compound & symmetry & system & theory & computed energy gap [eV] & observed \\
\hline
tetragonal Ge1 Se1 Ti1 & P4/nmm & - & hybrid DFT (HSE06) & 0.0 & - \\
C25H20BrNO3 & P1 & at 1.5 GPa & HSE06+D3(BJ) & 4.0 & - \\
Mg2Zn2SeTe3 & P3m1 & - & DFT (r2SCAN) & 2.0 & - \\
β-dizinc pyrophosphate & C2/m & - & LC-ωPBE & 11.6 & - \\
rhombohedral Al4 As4 Bi3 In3 & R3m & - & hybrid DFT (HSE06) & 0.0 & - \\
monoclinic Li1 O6 Os1 Sc2 & P2$_1$/c & +1.5% biaxial strain in the (001) plane, other dimensions held & DFT (r2SCAN) & 0.8 & - \\
orthorhombic Ca2 Cd1 P1 Sb1 & Cmc2$_1$ & - & GLLB-SC & 1.5 & - \\
HfRh5 & Cmmm & at 8 GPa & LDA (VWN) & 0.0 & - \\
LaTa3O9 & Pnma & - & hybrid DFT (HSE06) & 4.3 & LaTa3O9 (perovskite): band gap 3.87 eV \\
zinc-blende SiGe & F-43m & - & hybrid DFT (HSE06) & 1.1 & Si0.5Ge0.5 (alloy, amorphous): optical gap 1.45 eV (film, hydrogenated a-Si,Ge:H, about 50 at.% Ge, glow discharge, Tauc plot) \\
triclinic H3 Se2 & P1 & at 3 GPa & B3LYP & 3.3 & - \\
monoclinic Ca1 O6 Sr5 & C2/m & -3% biaxial strain in the (010) plane & hybrid DFT (HSE06) & 4.7 & - \\